Computed values

Compound	Symmetry	Case	Theory	Remark	¹⁴N A-tensor eigenvalue of smallest magnitude [MHz]	¹⁴N principal hyperfine coupling constant (middle by magnitude) [MHz]	Largest-magnitude principal value of the ¹⁴N hyperfine tensor [MHz]	Core-polarization contribution to the ¹⁴N isotropic hyperfine coupling constant [MHz]
wurtzite AlN	P63mc	C on N's site next to C on N's site, charge +1, spin 1/2, about Cs symmetry, nucleus: N with 4 Al at 1.86 to 1.90 Å, 3.16 Å from the atom with the most spin, mean of 2 alike	HSE06 hybrid DFT	this charge is never the stable one	3.17	3.22	7.18	-1.19